Computed values

Calculations on beta-K2SO4-type Ba2SiO4 with DFT (r2SCAN) yield an average frequency weighted by the Ba partial VDOS of 102 cm⁻¹, an average frequency weighted by the Si partial VDOS of 586 cm⁻¹ and an average frequency weighted by the O partial VDOS of 414 cm⁻¹.